Computed values

compound  system  theory  remark  result
wz-GaN with a cation-site Y concentration of 8.33%  single-domain (0001) epitaxial film, +3% biaxial strain, alloy modeled by one Ga<sub>44</sub>Y<sub>4</sub>N<sub>48</sub> SQS  PBEsol  not checked against measurements  elastic modulus C11 263 GPa; elastic modulus C12 91 GPa; elastic modulus C13 89 GPa; elastic modulus C33 271 GPa; elastic modulus C44 88 GPa
polar orthorhombic (Pca21) Hf<sub>0.5</sub>Zr<sub>0.5</sub>O<sub>2</sub> with Ti on 6.25% of the cation sites  Hf<sub>15</sub>Zr<sub>15</sub>Ti<sub>2</sub>O<sub>64</sub> SQS (one configuration), (001) film, in-plane strain -1% biaxial, single domain, long axis labelled 1, polarization axis labelled 3 with its sense taken from the fluorite parent  LDA  not checked against measurements  elastic modulus C11 441 GPa; elastic modulus C22 409 GPa; elastic modulus C33 403 GPa; elastic modulus C23 145 GPa; elastic modulus C13 139 GPa; elastic modulus C12 188 GPa
polar orthorhombic (Pca21) Hf<sub>0.5</sub>Zr<sub>0.5</sub>O<sub>2</sub> with Ce on 12.5% of the cation sites  Hf<sub>14</sub>Zr<sub>14</sub>Ce<sub>4</sub>O<sub>64</sub> SQS (one configuration), (001) film, in-plane strain -2% biaxial, single domain, long axis labelled 1, polarization axis labelled 3 with its sense taken from the fluorite parent  LDA  not checked against measurements  elastic modulus C11 436 GPa; elastic modulus C22 404 GPa; elastic modulus C33 428 GPa; elastic modulus C23 164 GPa; elastic modulus C13 164 GPa; elastic modulus C12 204 GPa
wz-AlN with a cation-site Gd concentration of 16.7%  fully relaxed, single Al<sub>40</sub>Gd<sub>8</sub>N<sub>48</sub> SQS, single domain  LDA  not checked against measurements  elastic modulus C11 306 GPa; elastic modulus C12 140 GPa; elastic modulus C13 121 GPa; elastic modulus C33 290 GPa; elastic modulus C44 88 GPa
polar orthorhombic (Pca21) Hf0.5Zr0.5O2 with Sc on 6.25% of the cation sites and W on 3.12% of the cation sites  stress-free, one quasi-random Zr15Hf14Sc2WO64 cell, single domain, axis 1 the long one and 3 along the polarization as counted from fluorite  r²SCAN  not checked against measurements  elastic modulus C11 338 GPa; elastic modulus C22 389 GPa; elastic modulus C33 384 GPa; elastic modulus C23 124 GPa; elastic modulus C13 94 GPa; elastic modulus C12 127 GPa
Y-doped wurtzite Zn<sub>0.67</sub>Mg<sub>0.33</sub>O with Y on 8.33% of cation sites and charge-compensating vacancies on 4.17% of cation sites  fully relaxed, single Zn<sub>26</sub>Mg<sub>16</sub>Y<sub>4</sub>O<sub>48</sub> SQS, single domain  HSE06  not checked against measurements  elastic modulus C11 186 GPa; elastic modulus C12 102 GPa; elastic modulus C13 94 GPa; elastic modulus C33 164 GPa; elastic modulus C44 44 GPa
ZrO<sub>2</sub> (polar orthorhombic, Pca2_1) with Ce on 6.25% of cation sites, dopants filling adjacent cation planes in turn, the planes perpendicular to the orthorhombic c axis of the polar phase  mechanically free, Zr<sub>30</sub>Ce<sub>2</sub>O<sub>64</sub> cell, monodomain, long axis as 1, polarization as 3, sign of P taken from the fluorite reference  r²SCAN  not checked against measurements  elastic modulus C11 340 GPa; elastic modulus C22 381 GPa; elastic modulus C33 373 GPa; elastic modulus C23 128 GPa; elastic modulus C13 102 GPa; elastic modulus C12 135 GPa
wurtzite GaN in which Mg replaces 8.33% of the cations and O replaces 8.33% of the anions  fully relaxed, single Ga<sub>44</sub>Mg<sub>4</sub>N<sub>44</sub>O<sub>4</sub> SQS, single domain  LDA  not checked against measurements  elastic modulus C11 341 GPa; elastic modulus C12 135 GPa; elastic modulus C13 101 GPa; elastic modulus C33 371 GPa; elastic modulus C44 88 GPa